PBE gives InGa2PAs2 (space group P3m1) (+1% uniaxial strain along [11-20]) a lowest zone-center optical phonon frequency (negative if imaginary) of 45.52 cm⁻¹.

LDA predicts that MoCoGe (space group P-62m) (remark: doubtful: it includes the strain energy of another functional's geometry) has a formation energy per atom of -0.19 eV/atom.

r2SCAN predicts that a two-dimensional structure of PbCl₂ (lead chloride) has an EA of 4.10 eV.

PBE+D3(BJ) gives ordered In₀.₅Ga₀.₅Te (space group R3m, #160) a K_0 of 25 GPa.